{"formula": "Li5CuO4", "sg": "C2/m", "case": "-1% biaxial strain in the (100) plane", "xc": "HSE06", "V/N [Å3/atom]": 9.2}
{"formula": "Sn2SiC", "sg": "P3m1, no. 156", "case": "uniaxially strained by +2% along [0001], zero transverse strain", "xc": "PBEsol", "remark": "doubtful", "mean magnitude of the group velocity on the Fermi surface [10⁵ m/s]": 4.180}
{"formula": "CdHg3Se3Te", "sg": "R3m", "xc": "PET-MAD-S 1.6 (machine-learned potential)", "K0 [GPa]": 44}
{"formula": "Ga3AlS2Se4", "sg": "Cm, no. 8", "xc": "PET-MAD-S 1.6 (machine-learned potential)", "remark": "without LO-TO splitting", "maximum zone-center phonon frequency (no LO-TO splitting) [cm^-1]": 475}
{"formula": "CaGe4O9", "sg": "C2, no. 5", "xc": "rigid-ion Morse (force field)", "remark": "without LO-TO splitting", "maximum zone-center phonon frequency (no LO-TO splitting) [cm^-1]": 994}
{"formula": "Al2IBr", "sg": "C2/m, no. 12", "xc": "r2SCAN+D3(BJ)", "remark": "doubtful", "mean electronic dielectric constant ε∞": 5.250, "n∞ (orientational average)": 2.291}
{"formula": "RuMg3", "sg": "P6_3/mmc, no. 194", "xc": "MACE-MPA-0 (machine-learned potential)", "Hill shear modulus [GPa]": 27.99, "Young's modulus (Voigt–Reuss–Hill average) [GPa]": 74.47, "elastic stiffness constant C11 [GPa]": 105.3, "elastic stiffness constant C12 [GPa]": 68.64, "elastic stiffness constant C13 [GPa]": 38.62, "elastic stiffness constant C33 [GPa]": 157.1}
{"formula": "Al4PSb3", "sg": "R3m, no. 160", "xc": "r²SCAN", "remark": "without LO-TO splitting", "maximum zone-center phonon frequency (no LO-TO splitting) [cm^-1]": 421}
{"formula": "Ni3FeZr8", "sg": "P422, no. 89", "xc": "r²SCAN", "V/N [Å3/atom]": 18.4}
{"formula": "AlInPdBa", "sg": "R3m, no. 160", "xc": "rMS-RPBEl", "V/N [Å3/atom]": 27.5}
{"formula": "ZnSiSb2", "sg": "I-42d", "xc": "HISS", "remark": "doubtful", "average electron effective mass [m₀]": 0.45}
{"formula": "BaCrNiAs2", "sg": "I-4m2", "case": "at 16 GPa", "xc": "LAK", "remark": "doubtful", "calculated bandgap [eV]": 0.00}